DFT results

Calculations on LaMgIn2 (P4/mmm) with r2SCAN yield an ε<sub>1</sub> at 633 nm of -15 and an ε<sub>2</sub> at 633 nm of 22.
With r2SCAN, we obtain for Al<sub>3</sub>B<sub>2</sub>Ru<sub>4</sub> (P4/mmm, tetragonal) a shear modulus G of 124 GPa, a tensile modulus of 317 GPa, a Poisson ratio (ν) of 0.28, a mass density of 7.99 g cm⁻³, a bulk modulus B of 241 GPa and an A<sub>U</sub> of 0.28.